Simulation summary

Crystal & Space group & System & Functional & Remark & Result \\
\hline
amorphous InGaZnO4 & - & O atom (bonded to 1 In, 1 Ga and 1 Zn; to 1 In, 1 Ga and 2 Zn without the defect; 2.64 Å from the defect) at an O vacancy (charge 0; the missing O was bonded to 1 In, 1 Ga and 1 Zn; nearest metals Zn at 1.6 Å, Ga at 1.9 Å, In at 1.9 Å, Ga at 2.6 Å and Ga at 3.0 Å) & r²SCAN & not checked against measurements; a learned potential made the glass; with the core hole its sign may differ & initial-state O 1s binding-energy shift (relative to its element's mean in the defect-free film) -0.28 eV; initial-state O 1s binding-energy shift (relative to the same atom without the defect) -0.21 eV \\
gaseous IrO⁻ & - & triplet, anion of: iridium monoxide & ωB97X-D3(BJ) & - & zero-point energy 0.061 eV; harmonic wavenumber 981 cm-1 \\
a-HfO2 between two TiN(001) contacts & - & N atom (bonded to 5 Ti at 2.05 to 2.14 Å; in the electrode's outer plane) in a stack & PBEsol ΔSCF on r2SCAN geometries & atoms' shifts narrowly missed their lab check; one small model of the interface; the stack has a lower, rebuilt form & core-level N 1s binding energy (from the Fermi level, calibrated to one measured line) 396.90 eV; core-level N 1s binding-energy shift (relative to the mean line inside the electrode) -0.46 eV; initial-state part of the N 1s shift (relative to the mean line inside the electrode) -0.41 eV; final-state (screening) part of the N 1s shift (relative to the mean line inside the electrode) -0.05 eV \\
cleavage of chlorine from surface-bound SiCl3I, with SiCl2I and Cl both staying adsorbed, on Mo3Si(110) terminated by silicon & - & - & r2SCAN+rVV10//rev-vdW-DF2 & the same calculation in rev-vdW-DF2 missed its lab check; an adsorbed state has a lower form, perhaps behind a barrier; DFT didn't follow the whole path & activation barrier from the adsorbed reactant 0.18 eV \\
pristine copper (111) substrate & - & Se atom (bonded to 2 H, and to Cu of the surface) of intact adsorbed H2Se, coverage 1.14 per nm² & RPBE ΔSCF on r2SCAN+rVV10 geometries & not checked against measurements & core-level Se 3d5/2 binding-energy shift (relative to Se bonded to 2 H in gaseous H2Se, after adding the adsorbate-free surface's work function) -1.59 eV \\
vitreous Zr2Al2O7 & - & reaction Zr-O + HF → Zr-F + H-O of one molecule with one Zr-O bond, at one 2.22 Å bond picked for a low product, with the attacked Zr bonded to 7 O, and the leaving O to 3 Zr at angles of 87° and 104° to the bond & rev-vdW-DF2 on r2SCAN+rVV10 geometries & the same calculation in r2SCAN+rVV10 missed its lab check on reaction energies; a learned potential made the glass; other bonds change too; the search is unsure in glasses with a metal; the molecule splits at another bond first & reaction energy (from the free gas and the empty glass, negative if favourable) -1.24 eV \\
dissociation of gaseous P(SH) into P and SH & - & - & r2SCAN-D4//ωB97X-D3(BJ) & not checked against measurements; a ground state's spin is unsure & bond dissociation energy at 0 K 2.85 eV \\
hydroxylated m-HfO2(-111) slab with 2.3 singly coordinated and 2.3 bridge-bonded OH groups per nm² of surface & - & Al atom (bonded to O and 2 C, and to 2 O of the surface) of intact adsorbed AlMe2(OiPr), coverage 0.76 per nm² & HSE06 ΔSCF on r2SCAN+rVV10 geometries & not checked against measurements & core-level Al 2p3/2 binding-energy shift (relative to Al bonded to O and 2 C in gaseous AlMe2(OiPr)) -1.18 eV \\
clean (0001) surface of ruthenium & - & reaction Hf(NMe2)4 → C8H23HfN4* + H* (by C-H scission; Hf(NMe2)4 = tetrakis(dimethylamido)hafnium) at a full inhibitor layer of trimethylamine (bound by NMe3 → C3H8N* + ½ H2; 3.2 per nm²), 1.57 nm² cell, gas at 10 Pa & transition-state theory on r2SCAN+rVV10 & not checked against measurements; with estimated vibrations & Arrhenius activation energy of the reaction from the adsorbed state (250 °C) 1.09 eV; log10 of the prefactor of the reaction from the adsorbed state in s⁻¹ (250 °C) 8.6; log10 of the rate constant of the reaction from the adsorbed state in s⁻¹ (250 °C) -1.8; log10 of the reverse rate constant in s⁻¹ (250 °C) 6.7; log10 of the reaction probability per collision (250 °C) -14.1 \\
amorphous In-Ga-Zn oxide (In:Ga:Zn = 5:1:3) & - & O atom (bonded to 3 In; 3.02 Å from the defect) at an O vacancy (charge +2; the missing O was bonded to 3 In and 1 Zn; nearest metals In at 2.3 Å, In at 2.3 Å, Zn at 2.6 Å, In at 2.6 Å and In at 3.7 Å) & HSE06 on r2SCAN geometries & such values missed their lab check; a learned potential made the glass & quadrupole coupling C_Q of ¹⁷O 4.51 MHz \\
WCl6 adsorbed on the clean Si-Co-Si-terminated CoSi2(111) surface & - & coverage 0.91 per nm², intact & r2SCAN+rVV10 & at best metastable, as a reacted form is lower in r2SCAN+rVV10 & shortest bond from adsorbate Cl to surface Si 2.20 Å; largest change in W-Cl bond length on adsorption 0.264 Å \\
short-circuited metal-insulator-metal stack (metal: Al(111), insulator: wurtzite Al0.67Sc0.33N(0001)) & - & 8 cation planes thick, ordered alloy with zigzag chains of the rarer cation, fcc Al strained to fit the film, abrupt single-domain model, with 1/3 O added for each outermost cation at its top interface, polarized away from the top interface & TASK on r2SCAN+rVV10 geometries & not checked against measurements; an electrode reconstructed & out-of-plane electric field in the film (negative if it opposes the polarization) -5.8 MV/cm \\
methylated silica glass (SiCOH) with three Si atoms for every two methyl groups (simulation cell Si27C18O45H54) & - & one Kr atom & r2SCAN on r2SCAN+rVV10 geometries & not checked against measurements; the glass is a bond-switching model; in some cells one of the path's saddles is unconfirmed, so the barrier may be too low & barrier to permeation (highest point of the easiest path through the glass, relative to the free gas, median over 5 cells) 0.47 eV; barrier to diffusion (highest point of the easiest path through the glass, relative to the lowest site, median over 5 cells) 0.52 eV \\
gas-phase dissociative ionization e⁻ + SiMe(CF3) → Si(CF3) + CH3⁺ + 2 e⁻ & - & - & ωB97M-V//ωB97X-D3(BJ) & not checked against measurements & thermochemical threshold energy at 0 K 13.09 eV \\
[Bi(H2PO4)(H2O)7]²⁺(aq) & - & square antiprismatic, singlet, ligand bound by 1 phosphoryl O, protonated at phosphoryl O ×2; ligand, in any protonation state: phosphate & ωB97M-V/SMD//B3LYP-D4 with no outer waters & - & Wiberg bond order from Bi to the ligand's phosphoryl O 0.35; lowest Wiberg bond order from Bi to water 0.20; highest Wiberg bond order from Bi to water 0.24 \\
3C-SiC & F-43m & Mg on Si's site, charge -2, no free-carrier scattering & r2SCAN + T-matrix and Boltzmann transport & this method missed its lab check on dopants that give free carriers; the defect's scattering is probably a little low; may not be converged in the phonon mesh & lattice thermal conductivity at 300 K (1e17 defects/cm³) 505 W/(m K); lattice thermal conductivity at 300 K (1e18 defects/cm³) 500 W/(m K); lattice thermal conductivity at 300 K (1e19 defects/cm³) 465 W/(m K); lattice thermal conductivity at 300 K (1e20 defects/cm³) 340 W/(m K); lattice thermal conductivity at 300 K (1e21 defects/cm³) 185 W/(m K) \\